Calculated properties

Experiment gives WO3 (P21/c) a band gap of 2.7 eV (n-type). When tungstic oxide (WO3) (Cmcm) (+3.6% uniaxial strain along [001]) is calculated with PBE0@PBE, the calculated band gap Eg is 3.16 eV. When Ge2BiSbTe5 (R3m) (+1.6% biaxial strain in the (0001) plane) is calculated with r2SCAN+rVV10, the calculated band gap Eg is 0.31 eV. When unstrained SiC (8H, P63mc) is measured, the band gap is 2.86 eV (indirect, exciton gap). We ran HSE06@PBE on 8H-silicon carbide (+2% biaxial strain in the (0001) plane) and found that its calculated band gap Eg is 2.58 eV. We ran PBEsol on Cu2CdSnO4 (C2/m) (-1% biaxial strain in the (001) plane) and found that its calculated band gap Eg is 0.22 eV.